Ru7Ti2 [Fmmm]; PBEsol; volume 14.3 Å³/atom
Al3In2AsP4 [R3m], +1.6% (0001) biaxial strain, out-of-plane dimension fixed; r²SCAN; calculated band gap 1.32 eV
Mg2CdZn2Se5 [I-4m2], +3.6% uniaxial strain along [100]; r²SCAN; mean electron effective mass 0.16 m_e
Nb6FeBi2 [P-62m], -3% biaxial strain in the (11-20) plane; MACE-MPA-0 (machine-learned potential); energy relative to the unstrained cell 18.96 meV/atom; mean in-plane stress, positive in tension -4.963 GPa
CoRh4Ta5 [P4/mmm]; PBEsol; density 15.20 g/cm³; mean distance to the nearest neighbour 2.730 Å; lattice constant a 2.830 Å; lattice constant c 18.77 Å; mean distance from the Ta site to its first shell of neighbours 2.795 Å
N [Cmcm], under 3 GPa; rev-vdW-DF2; volume 15.3 Å³/atom
PbSe [I-43m]; TASK; onset of strong absorption (10 per μm) 3.554 eV; reflectance at 589 nm 11.96 %; refractive index at 589 nm 2.057; extinction coefficient at 589 nm 0.000; refractive index at 193 nm 1.404; extinction coefficient at 193 nm 2.338; vs measured: PbSe (rock-salt, Fm-3m): refractive index = 4.85 (near infrared)
FeB-type MnB [Pnma], +1.5% (010) biaxial strain, out-of-plane dimension fixed; r²SCAN; density of states within about 0.2 eV of the Fermi level 0.241 states/eV per atom; spin polarisation near the Fermi level -25.85 %; largest spin moment on one atom 2.340 μB; energy relative to the unstrained cell 6.623 meV/atom; mean in-plane stress, positive in tension 8.418 GPa
TaPt6Ga [Amm2]; OFR2 (remark: doubtful: it includes the strain energy of another functional's geometry); formation energy -0.60 eV/atom
Sb3AsS3 [R-3m], (0001) plane strained biaxially by +1.5%; OFR2; density of states within about 0.4 eV of the Fermi level 0.097 states/eV per atom
AlPt2Pd [P4/mmm]; EAM (force field) (remark: without LO-TO splitting); highest zone-center phonon frequency 285 cm-1
GaBiSn2Se2S3 [Cm]; PBEsol; formation energy -0.41 eV/atom